First-principles data

ordered Mg0.5Zn0.5LaGe in No. 71; DFT (PBEsol); mean atomic volume: 23.3 A^3/atom